1. h-BN in P63/mmc, Ti on B's site, with the pure elements as reservoirs: rev-vdW-DF2 with HSE06 band edges (remark: not converged with the cell's size; not checked against measurements) formation energy with Fermi level in mid gap 3.19 eV, most stable charge with Fermi level in mid gap 1 e